Computed values

formula, space group, case, method, theoretical energy band gap [eV], lab value
Mo2Pd3, Cmcm, -, TPSS, 0.00, -
Zr₂Nb₃C₂N₃, R3m, at p = 3 GPa, r²SCAN, 0.00, -
orthorhombic TlI, -, -, r²SCAN, 2.45, band gap = 2.79 eV
Ag₅Cu₂In₅, P3m1, -, rev-vdW-DF2, 0.00, -
BAlN₂, P3m1, -, GW (G0W0 from PBEsol), 5.59, -
In₆AlAs₅Sb₂, Cm, "under uniaxial strain of +1% in the [010] direction, other dimensions fixed", GGA-PBEsol, 0.00, -
Al2GaBAs4, P-42m, "+2.4% biaxial strain in the (001) plane, other dimensions held", HSE06@PBE, 0.99, -
AuAg₂In₂, Aea2, at p = 8 GPa, LAK, 0.00, -